| Formula | System | Functional | Remark | Result |
|---|---|---|---|---|
| reaction Si2H6* → 2 SiH3* on Rh(211) precovered with 1.7 hfac per nm² | 1.78 nm² cell, hfac: hexafluoroacetylacetonate | optB88-vdW//rev-vdW-DF2 | the same calculation in rev-vdW-DF2 missed its lab check on clean surfaces' barriers; an adsorbed state may be short-lived; only a state on top of the layer, and a chemisorbed one may have been missed; it may split as it lands; the layer has a lower arrangement that the search missed; the layer rearranges into a higher form than its reference, and a lower one may exist; the search may have missed a lower arrangement of the layer; the path may rise further; only an estimate, as no saddle converged | Ea from the adsorbed reactant 0.35 eV |
| decomposition of adsorbed SiBrI to adsorbed SiI and adsorbed Br on silicon-terminated HfSi(210) (indexed with b < c < a) | - | rev-vdW-DF2 | this method missed its lab check | Ea from the adsorbed reactant 0.11 eV |
| Cl-precovered Ir(111) (7.8 × 10¹⁴ Cl cm⁻²): O2* → 2 O* | 1.03 nm² cell | rev-vdW-DF2 | this method missed its lab check on clean surfaces' barriers; the layer rearranges into a higher form than its reference, and a lower one may exist; the search may have missed a lower arrangement of the layer | Ea from the adsorbed reactant 0.14 eV; reverse Ea relative to isolated adsorbed products 1.38 eV; ΔΔE_TS (covered − clean, each vs. gas phase) 0.68 eV |
| reaction Ru(C6H6)(chd)* → Ru(cyclo[CH2CHCHCHCHCH])(C6H6)* + H* on Ru(0001) precovered with 7.5 CO per nm² | 1.59 nm² cell, chd: 1,3-cyclohexadiene | r2SCAN+rVV10//rev-vdW-DF2 | the same calculation in rev-vdW-DF2 missed its lab check on clean surfaces' barriers | Ea from the adsorbed reactant 1.16 eV; ΔΔE_TS (covered − clean, each vs. gas phase) -0.35 eV |
| reaction Al(N(CH3)2)3* → Al(N(CH3)2)2* + N(CH3)2* on Al/Ni-terminated NiAl(110) precovered with 2.4 acac per nm² | 1.64 nm² cell, acac: acetylacetonate | rev-vdW-DF2 | this method missed its lab check on clean surfaces' barriers | Ea from the adsorbed reactant 0.87 eV; transition-state energy relative to the gas-phase reactant 0.30 eV; ΔΔE_TS (covered − clean, each vs. gas phase) 2.18 eV |
| EtCp ligand loss, Al(N(CH3)2)2(EtCp)* → Al(N(CH3)2)2* + EtCp*, on the Al/Ru-terminated RuAl(110) surface | - | r2SCAN+rVV10//rev-vdW-DF2 | the same calculation in rev-vdW-DF2 missed its lab check; an adsorbate's ring lies on the surface, and has nearly left its metal; the slab's lower magnetic state isn't used | Ea from the adsorbed reactant 0.69 eV |
| transfer of a N(CH3)2 ligand from adsorbed Mo((CH3)3CN)2(N(CH3)2)2 to the Mo(321) surface, giving Mo((CH3)3CN)2(N(CH3)2)* + N(CH3)2*, with 7.8 H atoms per nm² already adsorbed | 1.67 nm² cell | optB88-vdW//rev-vdW-DF2 | the same calculation in rev-vdW-DF2 missed its lab check on clean surfaces' barriers; the barrier may be far too high, as the path may not begin at the reactant's lowest pose; the saddle has no imaginary mode on a rigid slab | Ea from the adsorbed reactant 0.47 eV; transition-state energy relative to the gas-phase reactant -3.60 eV; ΔΔE_TS (covered − clean, each vs. gas phase) 0.78 eV |
| AlH3I* → AlH3* + I* step on Al-terminated D0₂₃-ZrAl3(110) | - | r2SCAN+rVV10//rev-vdW-DF2 | the same calculation in rev-vdW-DF2 missed its lab check | Ea from the adsorbed reactant 0.08 eV |
| CH3CHCH2N(CH3)CH3* → CH3CHCH2* + N(CH3)2* on Al-terminated Ni2Al3(10-11) | - | RPBE//rev-vdW-DF2 | - | Ea from the adsorbed reactant 1.11 eV |
| reaction TiCpCl3* → TiCl3* + (Cp)* on Si-terminated C54-TiSi2(111) precovered with 13.9 H per nm² | 1.36 nm² cell | optB88-vdW//rev-vdW-DF2 | the same calculation in rev-vdW-DF2 missed its lab check on clean surfaces' barriers; the surface itself rearranges; may include a further rebuilding of the surface; the path may rise further; a lower path may have been missed; only an estimate, as no saddle converged | Ea from the adsorbed reactant 2.00 eV; transition-state energy relative to the gas-phase reactant 1.27 eV |
| reaction Si2H6* → 2 SiH3* on Ni/Si-terminated NiSi(111) precovered with 6.9 Cl per nm² | 1.16 nm² cell | r2SCAN+rVV10//rev-vdW-DF2 | the same calculation in rev-vdW-DF2 missed its lab check on clean surfaces' barriers; the surface itself rearranges; the layer rearranges into a higher form than its reference, and a lower one may exist; only an estimate, as no saddle converged | Ea from the adsorbed reactant 1.03 eV; reverse Ea relative to isolated adsorbed products 1.85 eV; transition-state energy relative to the gas-phase reactant 0.50 eV |
| reaction Hf(NH2)CpCl2* → HfCpCl2* + NH2* on Hf/N-terminated HfN(100) | - | optB88-vdW//rev-vdW-DF2 | the same calculation in rev-vdW-DF2 missed its lab check | Ea from the adsorbed reactant 0.86 eV |
| decomposition of Si3H8* to SiH3SiHSiH3* + H* over silicon-terminated Mo3Si(110) with preadsorbed iodine (5.9 atoms/nm²) | 1.35 nm² cell | rev-vdW-DF2 | this method missed its lab check on clean surfaces' barriers; it may split as it lands; the layer rearranges into a higher form than its reference, and a lower one may exist | Ea from the adsorbed reactant 1.04 eV |
| reaction Co(CH3CH(CH2)NC(CH3)NCH(CH3)CH3)* → Co* + CH3CH(CH2)NC(CH3)NCH(CH3)CH3* on Co/Si-terminated CoSi(100) precovered with 15.4 Si per nm² | 1.56 nm² cell | r2SCAN+rVV10//rev-vdW-DF2 | the same calculation in rev-vdW-DF2 missed its lab check on clean surfaces' barriers; the surface itself rearranges; the layer rearranges into a higher form than its reference, and a lower one may exist; the layer is metastable; the slab's lower magnetic state isn't used | Ea from the adsorbed reactant 1.16 eV |
| cyclo[CH2CH2CH2CH2CHCH](ads) → cyclo[CH2CH2CH2CHCHCH](ads) + H(ads) on Si-terminated MoSi2(10-11) (hexagonal phase) | - | optB88-vdW//rev-vdW-DF2 | the same calculation in rev-vdW-DF2 missed its lab check | Ea from the adsorbed reactant 1.54 eV; transition-state energy relative to the gas-phase reactant 0.15 eV |
| reaction Al(N(CH3)2)2I* → Al(N(CH3)2)I* + N(CH3)2* on Al/Cu-terminated θ-CuAl2(101) | - | optB88-vdW//rev-vdW-DF2 | the same calculation in rev-vdW-DF2 missed its lab check | Ea from the adsorbed reactant 0.66 eV; transition-state energy relative to the gas-phase reactant -1.94 eV |
| the reaction cyclo[C(CCH2)CCHCHCH]* → cyclo[CCCHCHCH]* + CH2C* on Co/Si-terminated CoSi2(110) | - | optB88-vdW//rev-vdW-DF2 | the same calculation in rev-vdW-DF2 missed its lab check; the barrier may be too low, as DFT didn't follow the whole path | Ea from the adsorbed reactant 1.80 eV |
| surface dissociation step TiCl2* + * → TiCl* + Cl* on Si/Ti-terminated Ti5Si3(0001) | - | RPBE//rev-vdW-DF2 | the program warned about an electronic state | Ea from the adsorbed reactant 0.38 eV |